Simulation summary

We ran r2SCAN+rVV10 on SiMe3Cl adsorbed on hydroxylated β-Ga2O3(010), with 5.8 terminal OH and 5.8 bridging OH per nm² (adsorbed without dissociation, 0.73/nm²) (remark: at best metastable, as a reacted form is lower in r2SCAN+rVV10) and found that its shortest adsorbate-surface Cl(ads)···Ga(surf) contact (non-bonded) is 3.09 Å and its maximum change in Si–Cl bond length upon adsorption is 0.038 Å.